Relaxed structures from a DFT study of Hg on Al's site in Al2O3 (R-3c)

They can include metastable forms and reference structures, such as a clean host or a free molecule. Learned potentials proposed many of the starting structures, and made any amorphous part.

A periodic cell (Al75HgO114, charge +1, net moment 2 μB), relaxed in HSE06:
190
Lattice="4.7596 10.9917 -4.3321 7.1393 -9.6178 -4.3321 -11.8989 -1.374 -4.3321" pbc="T T T"
Al 0.001 0 -11.093
Al 0.008 -2.754 -10.602
Al -2.378 1.383 -10.602
Al 2.383 1.372 -10.59
O -3.117 -5.388 -9.752
O -0.923 -4.128 -9.756
O -3.107 -2.87 -9.771
O 1.651 -2.86 -9.75
O -0.72 -1.256 -9.771
O -3.311 0.005 -9.771
O 1.466 -0.006 -9.752
O 6.221 0.002 -9.753
O -0.722 1.264 -9.756
O -3.108 2.859 -9.75
O 4.036 -1.261 -9.747
O 4.032 1.261 -9.745
O 1.651 2.848 -9.744
O -0.926 4.117 -9.75
O -3.114 5.379 -9.748
Al -2.379 -1.374 -9.004
Al -4.773 -5.503 -8.908
Al 0.004 -5.497 -8.907
Al 2.394 -1.382 -8.908
Al 7.138 -1.376 -8.911
Al 4.76 2.746 -8.902
Al -4.758 2.764 -8.908
Al -0.001 2.752 -8.907
Al -2.403 6.863 -8.902
Al -2.396 -4.17 -8.458
Al -4.792 0.039 -8.458
Al 0.051 0.009 -8.458
Al -4.758 -8.245 -8.422
Al 2.393 -4.126 -8.432
Al 4.761 0.001 -8.422
Al 9.52 0 -8.433
Al -2.382 4.135 -8.432
Al 2.378 4.097 -8.419
Al -4.761 8.249 -8.421
O -1.551 -2.679 -7.692
O -3.923 -1.439 -7.692
O -1.663 -0.004 -7.692
O -3.837 -9.618 -7.583
O -6.41 -8.357 -7.584
O -1.657 -8.356 -7.577
O -4.032 -6.761 -7.579
O 0.723 -6.757 -7.576
O -6.218 -5.5 -7.587
O -1.46 -5.5 -7.58
O 3.307 -5.493 -7.578
O 0.748 -4.253 -7.587
O -4.033 -4.242 -7.586
O 5.492 -4.232 -7.582
O -6.436 -2.643 -7.587
O 3.113 -2.636 -7.587
O 7.868 -2.635 -7.589
O 0.931 -1.372 -7.586
O 5.684 -1.373 -7.584
O 10.443 -1.373 -7.59
O -6.412 -0.107 -7.58
O 3.113 -0.112 -7.579
O 7.869 -0.113 -7.59
O -4.036 1.492 -7.586
O 0.735 1.485 -7.58
O 5.489 1.486 -7.583
O 10.247 1.486 -7.59
O 3.306 2.742 -7.577
O 8.063 2.748 -7.589
O -6.218 2.751 -7.579
O -1.45 2.774 -7.587
O -4.033 4.014 -7.587
O 0.732 4.004 -7.576
O 5.487 4.008 -7.577
O -6.411 5.609 -7.584
O -1.655 5.61 -7.578
O 3.111 5.595 -7.577
O -3.84 6.872 -7.582
O 0.918 6.851 -7.552
O -6.411 8.131 -7.589
O -1.662 8.133 -7.576
O -4.031 9.732 -7.577
Al 9.519 -2.748 -6.761
Al 7.14 1.374 -6.761
Al -7.141 -6.871 -6.744
Al -2.384 -6.876 -6.734
Al 2.374 -6.857 -6.729
Al -4.834 -2.806 -6.741
Al 0.089 -2.784 -6.741
Al 4.763 -2.749 -6.744
Al -7.142 1.381 -6.734
Al 2.388 1.373 -6.734
Al -2.392 1.468 -6.741
Al -4.759 5.499 -6.744
Al -0.007 5.484 -6.729
Al 4.762 5.488 -6.73
Al -2.387 9.62 -6.73
Al -4.761 -5.516 -6.255
Al -0.005 -5.508 -6.257
Al 4.76 -5.497 -6.256
Al -7.147 -1.364 -6.257
Al 2.399 -1.366 -6.255
Al 7.131 -1.377 -6.27
Al -9.522 2.747 -6.258
Al 0.013 2.75 -6.257
Al -4.776 2.76 -6.255
Al 4.761 2.751 -6.258
Al -2.379 6.871 -6.256
Al 7.139 6.87 -6.256
Al 2.38 -9.606 -6.24
Hg -2.379 -1.374 -6.194
Al 2.37 6.864 -6.24
O 4.035 -9.73 -5.424
O 1.647 -8.13 -5.406
O 6.411 -8.136 -5.421
O -0.925 -6.873 -5.411
O 3.837 -6.866 -5.413
O -3.111 -5.635 -5.407
O 1.647 -5.611 -5.412
O 6.41 -5.613 -5.415
O -5.529 -4.037 -5.421
O -0.728 -3.997 -5.427
O 4.039 -4.013 -5.416
O -3.416 -2.942 -5.374
O 1.502 -2.77 -5.421
O -8.061 -2.742 -5.412
O 6.218 -2.748 -5.418
O -10.243 -1.482 -5.406
O -5.477 -1.492 -5.427
O -0.503 -1.488 -5.374
O 4.037 -1.487 -5.418
O -7.869 0.116 -5.411
O 1.677 0.123 -5.407
O 6.406 0.116 -5.424
O -3.219 0.308 -5.373
O -10.442 1.374 -5.413
O -5.704 1.39 -5.407
O -0.933 1.368 -5.427
O 3.848 1.379 -5.411
O -7.877 2.642 -5.411
O 1.656 2.635 -5.411
O 6.412 2.646 -5.42
O -3.111 2.686 -5.421
O -5.49 4.239 -5.418
O -0.723 4.231 -5.412
O 4.032 4.235 -5.413
O -3.303 5.504 -5.416
O 1.459 5.49 -5.406
O 6.214 5.499 -5.415
O -0.731 6.755 -5.413
O 4.028 6.76 -5.421
O 1.65 8.359 -5.424
O 6.415 8.355 -5.413
O 3.835 9.615 -5.424
Al 4.76 -8.241 -4.579
Al 2.398 -4.139 -4.57
Al -9.52 0.001 -4.57
Al 4.757 -0.003 -4.575
Al -2.373 4.146 -4.57
Al 2.382 4.122 -4.57
Al 4.763 8.243 -4.579
Al -2.356 -4.191 -4.533
Al -4.831 0.015 -4.533
Al 0.049 0.055 -4.533
Al 2.377 -6.874 -4.089
Al -4.786 -2.774 -4.053
Al 0.037 -2.758 -4.053
Al 4.75 -2.756 -4.1
Al -7.159 1.389 -4.087
Al -2.388 1.41 -4.054
Al 2.403 1.384 -4.087
Al 0.006 5.495 -4.089
Al 4.758 5.496 -4.09
O 3.108 -5.388 -3.25
O -1.653 -2.857 -3.276
O -4.027 -1.262 -3.276
O -1.458 -0.003 -3.276
O 3.109 5.385 -3.251
O 0.927 -4.132 -3.244
O 3.109 -2.865 -3.246
O 0.748 -1.257 -3.22
O -6.229 0.004 -3.245
O 3.307 0.005 -3.244
O -4.044 1.275 -3.22
O 0.739 1.271 -3.245
O -1.644 2.869 -3.244
O 3.112 2.865 -3.245
O 0.925 4.121 -3.245
Al -2.379 -1.374 -2.412
Al 2.394 -1.374 -2.397
Al 0.006 2.754 -2.398
Al 0.01 -0.006 -1.908

A periodic cell (Al75HgO114, charge +2, net moment 1 μB), relaxed in HSE06:
190
Lattice="4.7596 10.9917 -4.3321 7.1393 -9.6178 -4.3321 -11.8989 -1.374 -4.3321" pbc="T T T"
Al 0.007 0.001 -11.109
Al 0.019 -2.758 -10.611
Al -2.374 1.398 -10.615
Al 2.388 1.373 -10.593
O -3.119 -5.382 -9.751
O -3.107 -2.858 -9.752
O -0.704 -1.261 -9.78
O -3.318 0.017 -9.778
O 1.473 -0.008 -9.757
O -0.717 1.267 -9.766
O -3.108 2.861 -9.752
O -0.927 4.116 -9.754
O -0.928 -4.104 -9.723
O 1.655 -2.863 -9.749
O 4.038 -1.265 -9.744
O 6.221 -0.002 -9.75
O 4.034 1.259 -9.744
O 1.654 2.849 -9.746
O -3.116 5.38 -9.749
Al -2.362 -1.343 -9.086
Al -4.782 -5.505 -8.91
Al 0.006 -5.499 -8.903
Al 2.399 -1.388 -8.911
Al 7.137 -1.377 -8.909
Al 4.762 2.745 -8.904
Al -4.757 2.772 -8.912
Al 0.004 2.758 -8.912
Al -2.409 6.862 -8.897
Al -2.414 -4.183 -8.46
Al 0.078 0.02 -8.474
Al -4.804 0.064 -8.463
Al -4.758 -8.244 -8.423
Al 2.398 -4.131 -8.437
Al 4.761 0.001 -8.421
Al 9.518 -0.001 -8.434
Al -2.38 4.141 -8.438
Al 2.381 4.096 -8.418
Al -4.759 8.247 -8.425
O -1.657 0.03 -7.756
O -3.835 -9.617 -7.588
O -6.412 -8.354 -7.589
O -1.656 -8.355 -7.578
O -4.032 -6.758 -7.581
O 0.723 -6.758 -7.578
O -6.22 -5.497 -7.588
O -1.462 -5.49 -7.575
O 3.309 -5.502 -7.587
O 0.75 -4.253 -7.586
O -4.036 -4.235 -7.584
O 5.49 -4.234 -7.581
O -6.433 -2.643 -7.583
O -1.567 -2.64 -7.632
O 3.106 -2.637 -7.581
O 7.867 -2.632 -7.581
O -3.882 -1.424 -7.623
O 0.921 -1.372 -7.584
O 5.683 -1.369 -7.576
O 10.442 -1.372 -7.584
O -6.407 -0.109 -7.576
O 3.109 -0.113 -7.579
O 7.871 -0.112 -7.582
O -4.028 1.486 -7.584
O 0.739 1.489 -7.584
O 5.491 1.482 -7.578
O 10.246 1.485 -7.59
O -6.214 2.746 -7.578
O 3.309 2.741 -7.577
O -1.443 2.785 -7.593
O 8.065 2.752 -7.595
O -4.028 4.006 -7.583
O 0.736 4.005 -7.576
O 5.489 4.006 -7.579
O -6.413 5.605 -7.579
O -1.656 5.61 -7.577
O 3.112 5.595 -7.577
O -3.842 6.869 -7.583
O -6.409 8.129 -7.596
O -1.664 8.13 -7.573
O -4.032 9.731 -7.58
O 0.919 6.848 -7.547
Al 9.518 -2.747 -6.764
Al 7.142 1.382 -6.771
Al -2.378 1.491 -6.765
Al -7.144 -6.867 -6.748
Al -2.383 -6.878 -6.733
Al 2.377 -6.865 -6.738
Al -4.859 -2.835 -6.709
Al 0.122 -2.796 -6.734
Al 4.761 -2.75 -6.744
Al -7.143 1.379 -6.733
Al 2.39 1.377 -6.735
Al -4.756 5.494 -6.746
Al -0.008 5.481 -6.726
Al 4.761 5.483 -6.728
Al -2.39 9.615 -6.728
Al -4.76 -5.528 -6.255
Al -0.004 -5.513 -6.252
Al 4.758 -5.494 -6.257
Al -7.154 -1.366 -6.252
Hg -2.372 -1.373 -6.274
Al 2.405 -1.353 -6.257
Al 7.127 -1.379 -6.268
Al -9.52 2.747 -6.256
Al -4.782 2.754 -6.257
Al 0.023 2.755 -6.26
Al 4.759 2.751 -6.258
Al -2.377 6.865 -6.253
Al 7.138 6.87 -6.256
Al 2.377 -9.614 -6.237
Al 2.368 6.861 -6.234
O 4.033 -9.731 -5.427
O 1.65 -8.13 -5.415
O 6.409 -8.134 -5.423
O -0.924 -6.873 -5.41
O 3.834 -6.869 -5.425
O -3.11 -5.636 -5.407
O 1.647 -5.605 -5.416
O 6.407 -5.612 -5.416
O -5.53 -4.049 -5.414
O -0.728 -3.987 -5.426
O 4.029 -4.009 -5.419
O -3.422 -2.949 -5.375
O -8.065 -2.746 -5.414
O 1.47 -2.74 -5.41
O 6.215 -2.747 -5.416
O -10.246 -1.485 -5.416
O -5.482 -1.504 -5.423
O -0.598 -1.462 -5.4
O 4.037 -1.484 -5.415
O -7.868 0.117 -5.411
O 1.663 0.121 -5.409
O 6.429 0.113 -5.389
O -3.179 0.216 -5.408
O -10.442 1.376 -5.413
O -5.691 1.374 -5.409
O -0.937 1.363 -5.44
O 3.848 1.375 -5.41
O -7.872 2.643 -5.41
O -3.112 2.64 -5.419
O 1.658 2.633 -5.41
O 6.412 2.65 -5.421
O -5.49 4.235 -5.418
O -0.725 4.226 -5.413
O 4.032 4.234 -5.41
O -3.301 5.493 -5.417
O 1.457 5.489 -5.4
O 6.213 5.502 -5.413
O -0.731 6.752 -5.408
O 4.027 6.76 -5.42
O 1.65 8.359 -5.42
O 6.409 8.356 -5.422
O 3.833 9.615 -5.427
Al 4.757 -8.24 -4.586
Al 2.392 -4.135 -4.567
Al -9.521 0.001 -4.573
Al 4.757 -0.004 -4.568
Al -2.371 4.137 -4.569
Al 2.382 4.122 -4.567
Al 4.762 8.242 -4.583
Al -2.362 -4.197 -4.529
Al -4.84 -0.008 -4.526
Al 0.046 0.073 -4.526
Al 2.376 -6.869 -4.094
Al 4.747 -2.756 -4.102
Al -7.159 1.385 -4.085
Al 2.404 1.387 -4.086
Al 0.004 5.495 -4.085
Al 4.759 5.494 -4.088
Al -4.787 -2.782 -4.037
Al 0.019 -2.777 -4.036
Al -2.371 1.411 -4.048
O 3.107 -5.385 -3.253
O -1.66 -2.856 -3.277
O 3.102 -2.863 -3.253
O -4.028 -1.268 -3.276
O -1.461 -0.001 -3.278
O 0.925 -4.136 -3.244
O 0.728 -1.258 -3.246
O -6.229 0 -3.243
O 3.305 0.004 -3.245
O -4.035 1.258 -3.249
O 0.737 1.273 -3.246
O -1.64 2.869 -3.248
O 3.114 2.866 -3.244
O 0.928 4.124 -3.243
O 3.114 5.388 -3.241
Al -2.382 -1.375 -2.408
Al 2.386 -1.375 -2.404
Al 0.009 2.759 -2.396
Al 0.004 -0.002 -1.905

A periodic cell (Al75HgO114, charge +2, net moment 1 μB), relaxed in HSE06:
190
Lattice="4.7596 10.9917 -4.3321 7.1393 -9.6178 -4.3321 -11.8989 -1.374 -4.3321" pbc="T T T"
Al 0.007 0.001 -11.109
Al 0.02 -2.758 -10.61
Al -2.374 1.398 -10.614
Al 2.388 1.374 -10.593
O -3.118 -5.382 -9.75
O -3.107 -2.857 -9.751
O -0.704 -1.261 -9.78
O -3.317 0.017 -9.778
O 1.473 -0.008 -9.756
O -0.717 1.267 -9.765
O -3.107 2.861 -9.751
O -0.927 4.116 -9.753
O -0.928 -4.104 -9.722
O 1.656 -2.863 -9.749
O 4.038 -1.265 -9.743
O 6.221 -0.002 -9.749
O 4.034 1.259 -9.743
O 1.654 2.849 -9.745
O -3.116 5.38 -9.748
Al -2.362 -1.342 -9.085
Al -4.781 -5.505 -8.909
Al 0.006 -5.499 -8.902
Al 2.399 -1.387 -8.911
Al 7.137 -1.377 -8.908
Al 4.762 2.745 -8.903
Al -4.757 2.773 -8.912
Al 0.004 2.758 -8.911
Al -2.409 6.862 -8.896
Al -2.414 -4.183 -8.459
Al 0.078 0.02 -8.474
Al -4.803 0.064 -8.463
Al -4.758 -8.243 -8.423
Al 2.398 -4.131 -8.437
Al 4.761 0.001 -8.42
Al 9.519 -0.001 -8.434
Al -2.38 4.141 -8.438
Al 2.382 4.096 -8.417
Al -4.759 8.247 -8.424
O -1.656 0.031 -7.756
O -3.835 -9.617 -7.588
O -6.411 -8.354 -7.588
O -1.656 -8.355 -7.577
O -4.032 -6.758 -7.581
O 0.723 -6.758 -7.577
O -6.219 -5.497 -7.588
O -1.461 -5.49 -7.574
O 3.309 -5.502 -7.587
O 0.751 -4.253 -7.585
O -4.036 -4.235 -7.583
O 5.49 -4.234 -7.581
O -6.433 -2.643 -7.582
O -1.566 -2.64 -7.632
O 3.106 -2.637 -7.581
O 7.868 -2.632 -7.581
O -3.881 -1.424 -7.623
O 0.921 -1.371 -7.583
O 5.684 -1.369 -7.575
O 10.442 -1.372 -7.583
O -6.407 -0.109 -7.576
O 3.11 -0.113 -7.578
O 7.871 -0.112 -7.581
O -4.028 1.486 -7.584
O 0.739 1.489 -7.583
O 5.492 1.482 -7.577
O 10.246 1.485 -7.589
O -6.214 2.746 -7.578
O 3.31 2.742 -7.576
O -1.442 2.785 -7.593
O 8.065 2.752 -7.595
O -4.028 4.006 -7.582
O 0.736 4.006 -7.575
O 5.489 4.006 -7.579
O -6.412 5.605 -7.579
O -1.655 5.61 -7.576
O 3.113 5.596 -7.576
O -3.842 6.869 -7.582
O -6.409 8.129 -7.595
O -1.664 8.13 -7.572
O -4.031 9.731 -7.58
O 0.919 6.848 -7.547
Al 9.518 -2.747 -6.764
Al 7.142 1.382 -6.77
Al -2.378 1.492 -6.764
Al -7.144 -6.867 -6.748
Al -2.383 -6.878 -6.732
Al 2.377 -6.865 -6.737
Al -4.858 -2.834 -6.708
Al 0.123 -2.796 -6.733
Al 4.761 -2.75 -6.744
Al -7.143 1.379 -6.732
Al 2.39 1.377 -6.735
Al -4.755 5.494 -6.745
Al -0.008 5.481 -6.725
Al 4.761 5.483 -6.727
Al -2.39 9.615 -6.728
Al -4.759 -5.527 -6.255
Al -0.004 -5.513 -6.251
Al 4.758 -5.494 -6.256
Al -7.154 -1.366 -6.251
Hg -2.372 -1.373 -6.273
Al 2.406 -1.353 -6.257
Al 7.128 -1.379 -6.267
Al -9.52 2.747 -6.256
Al -4.782 2.754 -6.256
Al 0.023 2.755 -6.259
Al 4.759 2.751 -6.258
Al -2.377 6.866 -6.253
Al 7.138 6.87 -6.255
Al 2.378 -9.614 -6.237
Al 2.369 6.861 -6.233
O 4.034 -9.731 -5.427
O 1.65 -8.13 -5.414
O 6.409 -8.134 -5.422
O -0.923 -6.873 -5.41
O 3.835 -6.869 -5.424
O -3.11 -5.636 -5.407
O 1.647 -5.605 -5.415
O 6.407 -5.612 -5.415
O -5.53 -4.049 -5.413
O -0.728 -3.987 -5.425
O 4.029 -4.009 -5.419
O -3.422 -2.949 -5.374
O -8.064 -2.746 -5.413
O 1.47 -2.74 -5.41
O 6.215 -2.747 -5.416
O -10.246 -1.484 -5.415
O -5.481 -1.504 -5.423
O -0.598 -1.462 -5.4
O 4.037 -1.484 -5.415
O -7.868 0.117 -5.41
O 1.664 0.121 -5.409
O 6.429 0.113 -5.388
O -3.179 0.216 -5.407
O -10.442 1.376 -5.413
O -5.69 1.375 -5.408
O -0.937 1.363 -5.439
O 3.849 1.375 -5.41
O -7.872 2.643 -5.409
O -3.112 2.64 -5.418
O 1.659 2.634 -5.409
O 6.412 2.65 -5.42
O -5.49 4.235 -5.417
O -0.725 4.226 -5.412
O 4.032 4.235 -5.41
O -3.301 5.493 -5.416
O 1.458 5.489 -5.4
O 6.213 5.502 -5.412
O -0.731 6.752 -5.408
O 4.027 6.76 -5.419
O 1.65 8.359 -5.42
O 6.41 8.356 -5.422
O 3.834 9.615 -5.427
Al 4.758 -8.239 -4.585
Al 2.393 -4.135 -4.566
Al -9.521 0.001 -4.572
Al 4.757 -0.003 -4.567
Al -2.37 4.137 -4.569
Al 2.383 4.122 -4.567
Al 4.762 8.242 -4.583
Al -2.362 -4.197 -4.528
Al -4.84 -0.008 -4.525
Al 0.046 0.073 -4.526
Al 2.377 -6.869 -4.093
Al 4.747 -2.756 -4.101
Al -7.159 1.385 -4.084
Al 2.405 1.387 -4.086
Al 0.005 5.495 -4.084
Al 4.759 5.494 -4.088
Al -4.787 -2.782 -4.037
Al 0.019 -2.777 -4.035
Al -2.371 1.411 -4.047
O 3.107 -5.385 -3.252
O -1.66 -2.856 -3.276
O 3.102 -2.863 -3.252
O -4.028 -1.268 -3.276
O -1.461 -0.001 -3.278
O 0.925 -4.136 -3.244
O 0.728 -1.258 -3.245
O -6.228 0 -3.242
O 3.305 0.005 -3.244
O -4.035 1.258 -3.248
O 0.737 1.273 -3.245
O -1.639 2.869 -3.248
O 3.114 2.867 -3.243
O 0.928 4.124 -3.242
O 3.114 5.388 -3.241
Al -2.382 -1.375 -2.408
Al 2.386 -1.375 -2.403
Al 0.009 2.759 -2.395
Al 0.005 -0.002 -1.904

A periodic cell (Al75HgO114, charge +1, net moment 2 μB), relaxed in HSE06:
190
Lattice="4.7596 10.9917 -4.3321 7.1393 -9.6178 -4.3321 -11.8989 -1.374 -4.3321" pbc="T T T"
Al -0.001 -0.005 -11.067
Al -0.002 -2.749 -10.587
Al -2.374 1.35 -10.585
Al 2.379 1.369 -10.588
O -3.082 -5.394 -9.754
O 1.65 -2.863 -9.756
O 4.031 -1.263 -9.757
O 6.215 0 -9.756
O 4.03 1.26 -9.75
O -3.108 5.387 -9.776
O -0.921 -4.122 -9.747
O -3.104 -2.86 -9.749
O -0.728 -1.265 -9.743
O -3.301 -0.005 -9.743
O 1.457 -0.003 -9.749
O -0.727 1.254 -9.743
O -3.112 2.847 -9.744
O 1.654 2.854 -9.745
O -0.919 4.102 -9.719
Al -4.685 -5.556 -8.909
Al 0 -5.498 -8.91
Al -2.372 -1.376 -8.9
Al 2.379 -1.376 -8.928
Al 7.137 -1.374 -8.928
Al -4.764 2.745 -8.898
Al 0.006 2.734 -8.895
Al 4.757 2.747 -8.91
Al -2.38 6.869 -8.911
Al -4.762 -8.268 -8.419
Al -2.371 -4.12 -8.427
Al 2.372 -4.129 -8.437
Al -4.739 0.009 -8.419
Al 0 -0.001 -8.424
Al 4.757 0.009 -8.437
Al 9.518 -0.001 -8.424
Al -2.369 4.115 -8.407
Al 2.377 4.117 -8.423
Al -4.771 8.237 -8.407
O -3.835 -9.627 -7.579
O -6.412 -8.383 -7.573
O -1.644 -8.366 -7.582
O -3.993 -6.789 -7.588
O 0.724 -6.759 -7.586
O -1.458 -5.498 -7.583
O 3.3 -5.504 -7.591
O -4.042 -4.244 -7.595
O 0.728 -4.237 -7.584
O 5.487 -4.245 -7.606
O -1.652 -2.638 -7.579
O 3.099 -2.631 -7.606
O 7.875 -2.634 -7.591
O -3.815 -1.362 -7.573
O 0.915 -1.379 -7.586
O 5.691 -1.37 -7.606
O 10.438 -1.375 -7.581
O -6.404 -0.064 -7.588
O -1.643 -0.11 -7.576
O 3.102 -0.108 -7.591
O 7.867 -0.104 -7.586
O -4.026 1.492 -7.579
O 0.73 1.483 -7.581
O 5.486 1.486 -7.584
O 10.245 1.476 -7.576
O -1.456 2.742 -7.573
O 8.06 2.749 -7.579
O -6.213 2.758 -7.581
O 3.304 2.75 -7.586
O -4.027 4.014 -7.588
O 0.731 4.006 -7.58
O 5.487 4.01 -7.583
O -6.416 5.606 -7.58
O -1.651 5.611 -7.591
O 3.096 5.606 -7.582
O -3.835 6.866 -7.591
O 0.916 6.871 -7.588
O -6.417 8.132 -7.573
O -1.655 8.13 -7.591
O -4.03 9.723 -7.588
O -6.105 -5.691 -7.541
O -6.299 -2.441 -7.541
Al 4.759 -2.749 -6.839
Al -7.166 -6.939 -6.7
Al -2.36 -6.886 -6.738
Al 2.37 -6.876 -6.744
Al -0.009 -2.758 -6.741
Al 9.528 -2.754 -6.744
Al -4.688 -2.737 -6.7
Al -7.137 1.398 -6.737
Al -2.376 1.375 -6.735
Al 2.379 1.384 -6.744
Al 7.135 1.385 -6.741
Al -4.763 5.495 -6.746
Al 0.001 5.493 -6.746
Al 4.736 5.485 -6.738
Al -2.379 9.62 -6.746
Al 2.38 -9.618 -6.255
Al -0.014 -5.5 -6.268
Al 4.772 -5.545 -6.293
Al -2.363 -1.357 -6.253
Al 2.33 -1.361 -6.293
Al 7.175 -1.339 -6.293
Al -9.51 2.737 -6.268
Al -4.757 2.749 -6.255
Al 0 2.746 -6.255
Al 4.763 2.761 -6.268
Al -2.38 6.869 -6.267
Al 2.376 6.871 -6.255
Al -4.734 -5.524 -6.221
Al -7.129 -1.338 -6.221
Al 7.102 6.861 -6.221
O 3.93 -4.053 -5.528
O 6.303 -2.815 -5.528
O 4.044 -1.378 -5.528
O 4.027 -9.73 -5.41
O 1.65 -8.135 -5.415
O 6.406 -8.132 -5.41
O -0.924 -6.873 -5.419
O 3.834 -6.876 -5.417
O -3.1 -5.611 -5.412
O 1.629 -5.627 -5.422
O 6.41 -5.616 -5.422
O -5.493 -4.011 -5.444
O -0.733 -4.01 -5.419
O -8.06 -2.752 -5.444
O -3.291 -2.745 -5.412
O 1.45 -2.745 -5.422
O -10.258 -1.478 -5.412
O -5.474 -1.473 -5.386
O -0.727 -1.483 -5.41
O -7.871 0.121 -5.412
O -3.104 0.117 -5.411
O 1.647 0.115 -5.417
O 6.417 0.115 -5.422
O -10.442 1.37 -5.419
O -5.68 1.378 -5.413
O -0.922 1.376 -5.41
O 3.831 1.401 -5.422
O -7.866 2.636 -5.419
O -3.107 2.637 -5.417
O 1.649 2.637 -5.415
O 6.413 2.638 -5.419
O -5.487 4.234 -5.418
O -0.727 4.234 -5.424
O 4.028 4.235 -5.419
O -3.303 5.496 -5.425
O 1.455 5.496 -5.418
O 6.209 5.489 -5.412
O -0.73 6.756 -5.425
O 4.025 6.757 -5.413
O 1.648 8.356 -5.417
O 6.391 8.361 -5.386
O 3.829 9.619 -5.411
Al 4.754 -8.251 -4.568
Al 2.29 -4.158 -4.576
Al -2.376 -4.125 -4.566
Al -9.52 0.004 -4.566
Al -4.752 0.012 -4.563
Al -0.004 0.007 -4.568
Al 4.773 0.094 -4.576
Al -2.379 4.122 -4.596
Al 2.38 4.123 -4.578
Al 4.744 8.244 -4.563
Al 2.377 -6.88 -4.095
Al -4.761 -2.736 -4.075
Al -0.02 -2.735 -4.087
Al -7.135 1.374 -4.091
Al -2.38 1.374 -4.092
Al 2.372 1.38 -4.095
Al 0.009 5.492 -4.105
Al 4.756 5.499 -4.091
Hg 4.759 -2.749 -4.03
O 3.105 -5.371 -3.263
O 0.876 -4.141 -3.256
O 3.315 -0.005 -3.263
O -1.644 2.855 -3.253
O 3.109 2.86 -3.25
O 0.923 4.122 -3.252
O 3.11 5.38 -3.254
O -1.661 -2.859 -3.247
O 2.883 -2.861 -3.209
O -4.028 -1.258 -3.241
O 0.706 -1.249 -3.24
O -6.216 0.003 -3.248
O -1.465 0.005 -3.244
O -4.03 1.264 -3.249
O 0.729 1.261 -3.247
Al -2.384 -1.372 -2.403
Al 2.333 -1.318 -2.368
Al 0.012 2.745 -2.409
Al -0.024 0.005 -1.921
